DFT results

Q: What does r2SCAN give for Nb2MoRh (P4/mmm)?
A: The unscreened intraband plasma energy is 5.12 eV, the smallest principal value of unscreened ħω_p is 5.07 eV, the lowest volume plasmon energy E_p is 11.35 eV, the plasmonic quality factor −ε_1/ε_2 at 633 nm is 0.14, the total solar absorptance of an opaque surface is 35 % and the fraction of daylight transmitted by a 10-nm-thick film is 11 %.

Task: estimate the r2SCAN result for NdOsSi₃ (I4mm, No. 107).
Answer: unscreened intraband plasma energy 4.25 eV, smallest principal value of unscreened ħω_p 3.84 eV, lowest volume plasmon energy E_p 17.68 eV, total solar absorptance of an opaque surface 44 %, fraction of daylight transmitted by a 10-nm-thick film 18 % and hyperbolic spectral bandwidth Δ(ħω) 0.00 eV

Q: What does r2SCAN give for Ti₄NiInN₂ (P-6m2, No. 187)?
A: The unscreened intraband plasma energy is 2.51 eV, the smallest principal value of unscreened ħω_p is 1.41 eV, the lowest volume plasmon energy E_p is 14.56 eV, the total solar absorptance of an opaque surface is 44 %, the fraction of daylight transmitted by a 10-nm-thick film is 19 % and the hyperbolic spectral bandwidth Δ(ħω) is 0.00 eV.

Task: estimate the r2SCAN result for AgGaSn (Imm2, No. 44).
Answer: unscreened intraband plasma energy 5.74 eV, smallest principal value of unscreened ħω_p 5.30 eV, lowest volume plasmon energy E_p 13.09 eV, plasmonic quality factor −ε_1/ε_2 at 633 nm 0.51, total solar absorptance of an opaque surface 28 % and fraction of daylight transmitted by a 10-nm-thick film 17 %

Task: estimate the r2SCAN result for Pd9AuAl2 (P4/mmm).
Answer: unscreened intraband plasma energy 4.07 eV, smallest principal value of unscreened ħω_p 3.84 eV, plasmonic quality factor −ε_1/ε_2 at 633 nm 0.52, total solar absorptance of an opaque surface 32 %, fraction of daylight transmitted by a 10-nm-thick film 25 % and hyperbolic spectral bandwidth Δ(ħω) 0.00 eV

Q: What does r2SCAN give for CaCu₆O₈ (Fm-3m, No. 225)?
A: The unscreened intraband plasma energy is 1.46 eV, the total solar absorptance of an opaque surface is 70 %, the fraction of daylight transmitted by a 10-nm-thick film is 66 % and the mean imaginary dielectric constant ε₂ due to interband transitions at wavelengths of 800 to 2500 nm is 10.

Task: estimate the r2SCAN result for Pd₇Pt₂ (P-31m, No. 162).
Answer: unscreened intraband plasma energy 6.51 eV, plasmonic quality factor −ε_1/ε_2 at 633 nm 0.99, total solar absorptance of an opaque surface 23 %, fraction of daylight transmitted by a 10-nm-thick film 21 %, hyperbolic spectral bandwidth Δ(ħω) 0.00 eV and mean imaginary dielectric constant ε₂ due to interband transitions at wavelengths of 800 to 2500 nm 46

Q: What does r2SCAN give for Ca₃NiAl₃Si₂ (P-62m, No. 189)?
A: The unscreened intraband plasma energy is 3.28 eV, the smallest principal value of unscreened ħω_p is 2.71 eV, the lowest volume plasmon energy E_p is 13.91 eV, the total solar absorptance of an opaque surface is 48 %, the fraction of daylight transmitted by a 10-nm-thick film is 21 % and the hyperbolic spectral bandwidth Δ(ħω) is 0.00 eV.

Q: What does r2SCAN give for MgHfAu₂ (P4/mmm, No. 123)?
A: The unscreened intraband plasma energy is 6.52 eV, the smallest principal value of unscreened ħω_p is 6.04 eV, the lowest volume plasmon energy E_p is 11.96 eV, the plasmonic quality factor −ε_1/ε_2 at 633 nm is 0.68, the total solar absorptance of an opaque surface is 33 % and the fraction of daylight transmitted by a 10-nm-thick film is 37 %.

Q: What does r2SCAN give for ZrMnGa₂ (P4/mmm, No. 123)?
A: The unscreened intraband plasma energy is 3.48 eV, the lowest volume plasmon energy E_p is 15.29 eV, the total solar absorptance of an opaque surface is 44 %, the fraction of daylight transmitted by a 10-nm-thick film is 23 % and the mean imaginary dielectric constant ε₂ due to interband transitions at wavelengths of 800 to 2500 nm is 38.

Task: estimate the r2SCAN result for Pt₃B₂ (R-3c, No. 167).
Answer: unscreened intraband plasma energy 4.99 eV, smallest principal value of unscreened ħω_p 4.93 eV, lowest volume plasmon energy E_p 21.19 eV, total solar absorptance of an opaque surface 48 %, fraction of daylight transmitted by a 10-nm-thick film 23 % and hyperbolic spectral bandwidth Δ(ħω) 0.00 eV

Q: What does r2SCAN give for Mg₂RhIn (P4/mmm, No. 123)?
A: The unscreened intraband plasma energy is 6.66 eV, the smallest principal value of unscreened ħω_p is 6.26 eV, the lowest volume plasmon energy E_p is 12.18 eV, the plasmonic quality factor −ε_1/ε_2 at 633 nm is 0.86, the total solar absorptance of an opaque surface is 28 % and the fraction of daylight transmitted by a 10-nm-thick film is 28 %.

Q: What does r2SCAN give for SrCuAu₁₁ (C2/m, No. 12)?
A: The unscreened intraband plasma energy is 5.18 eV, the smallest principal value of unscreened ħω_p is 4.66 eV, the plasmonic quality factor −ε_1/ε_2 at 633 nm is 1.0, the total solar absorptance of an opaque surface is 30 %, the fraction of daylight transmitted by a 10-nm-thick film is 39 % and the hyperbolic spectral bandwidth Δ(ħω) is 0.00 eV.

Task: estimate the r2SCAN result for Ba₂Ag₃Ga₄Sn (P-4m2, No. 115).
Answer: unscreened intraband plasma energy 4.29 eV, smallest principal value of unscreened ħω_p 2.83 eV, lowest volume plasmon energy E_p 11.18 eV, plasmonic quality factor −ε_1/ε_2 at 633 nm 0.33, total solar absorptance of an opaque surface 38 % and fraction of daylight transmitted by a 10-nm-thick film 29 %

Q: What does r2SCAN give for Y₃ScPd₂ (Immm, No. 71)?
A: The unscreened intraband plasma energy is 2.92 eV, the smallest principal value of unscreened ħω_p is 1.77 eV, the lowest volume plasmon energy E_p is 11.19 eV, the plasmonic quality factor −ε_1/ε_2 at 633 nm is 0.45, the total solar absorptance of an opaque surface is 46 % and the fraction of daylight transmitted by a 10-nm-thick film is 38 %.

Task: estimate the r2SCAN result for RuRh₂Ga₃ (P-3m1, No. 164).
Answer: unscreened intraband plasma energy 4.96 eV, smallest principal value of unscreened ħω_p 4.36 eV, lowest volume plasmon energy E_p 19.59 eV, total solar absorptance of an opaque surface 47 %, fraction of daylight transmitted by a 10-nm-thick film 28 % and hyperbolic spectral bandwidth Δ(ħω) 0.00 eV

Task: estimate the r2SCAN result for NiRhZnIn (F-43m, No. 216).
Answer: unscreened intraband plasma energy 5.63 eV, lowest volume plasmon energy E_p 12.98 eV, plasmonic quality factor −ε_1/ε_2 at 633 nm 0.25, total solar absorptance of an opaque surface 41 %, fraction of daylight transmitted by a 10-nm-thick film 31 % and mean imaginary dielectric constant ε₂ due to interband transitions at wavelengths of 800 to 2500 nm 20

Q: What does r2SCAN give for La₂YMg₃Ir₂Pt (Amm2, No. 38)?
A: The unscreened intraband plasma energy is 2.77 eV, the smallest principal value of unscreened ħω_p is 2.28 eV, the lowest volume plasmon energy E_p is 12.25 eV, the plasmonic quality factor −ε_1/ε_2 at 633 nm is 0.06, the total solar absorptance of an opaque surface is 40 % and the fraction of daylight transmitted by a 10-nm-thick film is 24 %.

Q: What does r2SCAN give for CaPtAuAl₂ (P4/nmm, No. 129)?
A: The unscreened intraband plasma energy is 5.17 eV, the smallest principal value of unscreened ħω_p is 4.10 eV, the lowest volume plasmon energy E_p is 12.22 eV, the plasmonic quality factor −ε_1/ε_2 at 633 nm is 1.2, the total solar absorptance of an opaque surface is 26 % and the fraction of daylight transmitted by a 10-nm-thick film is 33 %.

Task: estimate the r2SCAN result for Sr₂Rh₅Ge₄ (Fmmm, No. 69).
Answer: unscreened intraband plasma energy 3.78 eV, smallest principal value of unscreened ħω_p 2.35 eV, lowest volume plasmon energy E_p 12.82 eV, plasmonic quality factor −ε_1/ε_2 at 633 nm 0.04, total solar absorptance of an opaque surface 45 % and fraction of daylight transmitted by a 10-nm-thick film 36 %

Q: What does r2SCAN give for ScZnGe₂ (I4/mmm, No. 139)?
A: The unscreened intraband plasma energy is 5.18 eV, the smallest principal value of unscreened ħω_p is 4.44 eV, the lowest volume plasmon energy E_p is 16.08 eV, the total solar absorptance of an opaque surface is 37 %, the fraction of daylight transmitted by a 10-nm-thick film is 17 % and the hyperbolic spectral bandwidth Δ(ħω) is 0.00 eV.

Q: What does r2SCAN give for Ca₂AuSi₃ (Fmmm, No. 69)?
A: The unscreened intraband plasma energy is 2.05 eV, the smallest principal value of unscreened ħω_p is 1.68 eV, the lowest volume plasmon energy E_p is 13.48 eV, the total solar absorptance of an opaque surface is 58 %, the fraction of daylight transmitted by a 10-nm-thick film is 24 % and the hyperbolic spectral bandwidth Δ(ħω) is 0.00 eV.

Q: What does r2SCAN give for Ra₂YIrO₆ (Fm-3m, No. 225)?
A: The unscreened intraband plasma energy is 1.57 eV, the lowest volume plasmon energy E_p is 0.95 eV, the above-plasmon transparency window width is 1.03 eV, the total solar absorptance of an opaque surface is 79 %, the fraction of daylight transmitted by a 10-nm-thick film is 75 % and the mean imaginary dielectric constant ε₂ due to interband transitions at wavelengths of 800 to 2500 nm is 0.36.

Task: estimate the r2SCAN result for YRhIn (P-62m, No. 189).
Answer: unscreened intraband plasma energy 3.35 eV, smallest principal value of unscreened ħω_p 2.87 eV, lowest volume plasmon energy E_p 13.20 eV, total solar absorptance of an opaque surface 41 %, fraction of daylight transmitted by a 10-nm-thick film 28 % and hyperbolic spectral bandwidth Δ(ħω) 0.00 eV

Task: estimate the r2SCAN result for CuCoCr₄S₈ (F-43m, No. 216).
Answer: unscreened intraband plasma energy 1.58 eV, lowest volume plasmon energy E_p 0.76 eV, above-plasmon transparency window width 0.00 eV, total solar absorptance of an opaque surface 69 %, fraction of daylight transmitted by a 10-nm-thick film 55 % and mean imaginary dielectric constant ε₂ due to interband transitions at wavelengths of 800 to 2500 nm 7.6

Task: estimate the r²SCAN+rVV10 result for CuPtTe4 (P2/m).
Answer: unscreened intraband plasma energy 4.64 eV, smallest principal value of unscreened ħω_p 4.57 eV, lowest volume plasmon energy E_p 18.22 eV, plasmonic quality factor −ε_1/ε_2 at 633 nm 0.70, total solar absorptance of an opaque surface 30 % and fraction of daylight transmitted by a 10-nm-thick film 21 %

Q: What does r2SCAN give for RhIr₂Ga₈ (C2/m, No. 12)?
A: The unscreened intraband plasma energy is 3.55 eV, the smallest principal value of unscreened ħω_p is 3.06 eV, the lowest volume plasmon energy E_p is 14.99 eV, the total solar absorptance of an opaque surface is 45 %, the fraction of daylight transmitted by a 10-nm-thick film is 25 % and the hyperbolic spectral bandwidth Δ(ħω) is 0.00 eV.

Task: estimate the r2SCAN result for MgAu₄Ga (Cmmm, No. 65).
Answer: unscreened intraband plasma energy 7.74 eV, smallest principal value of unscreened ħω_p 7.19 eV, plasmonic quality factor −ε_1/ε_2 at 633 nm 1.1, total solar absorptance of an opaque surface 24 %, fraction of daylight transmitted by a 10-nm-thick film 29 % and hyperbolic spectral bandwidth Δ(ħω) 0.00 eV

Q: What does r2SCAN give for Zr₃RhPt₂ZnIn₂ (Amm2, No. 38)?
A: The unscreened intraband plasma energy is 3.00 eV, the smallest principal value of unscreened ħω_p is 1.69 eV, the lowest volume plasmon energy E_p is 13.41 eV, the total solar absorptance of an opaque surface is 47 %, the fraction of daylight transmitted by a 10-nm-thick film is 18 % and the hyperbolic spectral bandwidth Δ(ħω) is 0.00 eV.

Q: What does r²SCAN+rVV10 give for PdPtBi₄ (P4/mmm, No. 123)?
A: The unscreened intraband plasma energy is 5.64 eV, the smallest principal value of unscreened ħω_p is 5.51 eV, the lowest volume plasmon energy E_p is 14.34 eV, the plasmonic quality factor −ε_1/ε_2 at 633 nm is 0.17, the total solar absorptance of an opaque surface is 32 % and the fraction of daylight transmitted by a 10-nm-thick film is 23 %.

Task: estimate the r²SCAN+rVV10 result for Sr2NiRhGe2 (Ibam).
Answer: unscreened intraband plasma energy 3.00 eV, smallest principal value of unscreened ħω_p 2.70 eV, lowest volume plasmon energy E_p 12.09 eV, plasmonic quality factor −ε_1/ε_2 at 633 nm 0.37, total solar absorptance of an opaque surface 47 % and fraction of daylight transmitted by a 10-nm-thick film 44 %

Task: estimate the r2SCAN result for Ca₃Ni₃In (Cmcm, No. 63).
Answer: unscreened intraband plasma energy 3.24 eV, smallest principal value of unscreened ħω_p 2.47 eV, lowest volume plasmon energy E_p 11.03 eV, plasmonic quality factor −ε_1/ε_2 at 633 nm 0.34, total solar absorptance of an opaque surface 40 % and fraction of daylight transmitted by a 10-nm-thick film 32 %